DFT results

## substrate-free ZrO2 film 12 cation layers thick, cut parallel to the (011) plane of the antipolar Pbca crystal, pristine surface, indexed using lattice parameters 10.1, 5.3 and 5.1 Å
PBEsol on r2SCAN+rVV10 geometries results
remark: not checked against measurements
E_surf (mean of both faces): 1.6 J/m2
energy with respect to the bulk monoclinic (P21/c) phase: 352.0 meV per cation
E_rel of the parent crystal (reference: bulk monoclinic P21/c): 41.0 meV per cation
magnitude of the vacuum-level step across the film: 0.01 eV

## free-standing (100) slab of monoclinic (P21/c) Hf0.5Zr0.5O2 with 12 cation layers, bare, with alternating planes of hafnium and zirconium
one-shot HSE06 on r2SCAN+rVV10 orbitals and geometries results
remark: not checked against measurements
E_surf (mean of both faces): 1.7 J/m2
energy with respect to the bulk monoclinic (P21/c) phase: 244.9 meV per cation

## unsupported (100) slab of rutile TiO2 (space group P42/mnm) containing 6 cation layers, 2×2 lateral supercell (A = 54 Å²), top and bottom surfaces each carrying 1 NH3
LDA on r2SCAN+rVV10 geometries results
remark: not checked against measurements
E_surf (mean of both faces, relative to the crystal and free NH3 at 0 K): 0.6 J/m2
[E(slab + n NH3) − E(bare slab) − n E(NH3)]/n: -1.655 eV

## (001)-oriented freestanding β-Ga2O3 (C2/m) film 6 cation layers thick, Miller indices referred to a 12.2 × 3.0 × 5.8 Å cell, 2×1 surface cell, 2 HCl adsorbed per 37 Å² cell on each surface
r2SCAN on r2SCAN+rVV10 geometries results
remark: not checked against measurements
E_surf (mean of both faces, relative to the crystal and free HCl at 0 K): -0.4 J/m2
energy relative to the bulk β (C2/m) phase and free HCl at 0 K: -76.3 meV per cation
[E(slab + n HCl) − E(bare slab) − n E(HCl)]/n: -2.334 eV

## Pca2_1 HfO2 (010) slab in vacuum (6 cation layers), polar axis along c, 1 HF adsorbed on each surface per 26 Å² cell
PBEsol on r2SCAN+rVV10 geometries results
remark: not checked against measurements
E_surf (mean of both faces, relative to the crystal and free HF at 0 K): 0.5 J/m2
E_rel w.r.t. monoclinic P21/c bulk and HF(g) at 0 K: 199.2 meV per cation
E_rel of the parent crystal (reference: bulk monoclinic P21/c): 60.0 meV per cation
[E(slab + n HF) − E(bare slab) − n E(HF)]/n: -2.312 eV

## Ta (tantalum) in Im-3m, (5 4 -1)-oriented surface, vicinal to (110), no surface reconstruction
PBEsol results
remark: not checked against measurements
E_surf: 2.8 J/m2

## PtSi (platinum silicide) in Pnma, (102) surface, outer planes as cut: Pt/Pt/Si/Pt at depths of 0.0/0.6/1.2/1.3 Å, axes: 5.7 × 3.6 × 6.0 Å
r2SCAN+rVV10//rev-vdW-DF2 results
remark: not checked against measurements
E_surf (at mid-range chemical potentials): 1.9 J/m2

## unsupported monoclinic θ-Al2O3(001) film (C2/m, 6 cation layers), Miller indices referred to a 11.8 × 2.9 × 5.6 Å cell, 2×1 surface cell, 2 HF adsorbed per 34 Å² cell on each surface
r2SCAN+rVV10 results
remark: not checked against measurements
E_surf (mean of both faces, relative to the crystal and free HF at 0 K): -0.7 J/m2
0 K formation energy E_f relative to bulk corundum (R-3c) and HF(g): -42.9 meV per cation
energy of the crystal that it was cut from relative to the bulk α (corundum, R-3c) phase: 76.9 meV per cation
[E(slab + n HF) − E(bare slab) − n E(HF)]/n: -3.628 eV

## ZrAl3 in I4/mmm, (101) surface, outer planes as cut: Zr/Al/Al/Al at depths of 0.0/0.5/1.0/1.5 Å, axes: 4.0 × 4.0 × 17.3 Å
optB88-vdW//rev-vdW-DF2 results
remark: not checked against measurements
E_surf (at mid-range chemical potentials): 2.1 J/m2

## VAl3 (vanadium trialuminide) in I4/mmm, (101) surface, outer planes as cut: Al/Al/V/Al at depths of 0.0/0.9/1.7/2.6 Å, axes: 3.8 × 3.8 × 8.3 Å
r2SCAN+rVV10//rev-vdW-DF2 results
remark: not checked against measurements
E_surf (at mid-range chemical potentials): 2.1 J/m2

## unsupported (101) slab of rutile SnO2 (space group P42/mnm) containing 10 cation layers, pristine surface
r2SCAN+rVV10 results
remark: not checked against measurements
E_surf (mean of both faces): 1.9 J/m2
total energy minus that of the bulk rutile (P42/mnm) phase: 327.7 meV per cation
magnitude of the vacuum-level step across the film: 0.00 eV

## HfSi (hafnium monosilicide) in Pnma, (110) surface, outer planes as cut: Si/Hf/Hf/Si at depths of 0.0/0.4/0.9/1.4 Å, axes: 6.9 × 3.8 × 5.2 Å
optB88-vdW//rev-vdW-DF2 results
remark: not checked against measurements
E_surf: 1.9 J/m2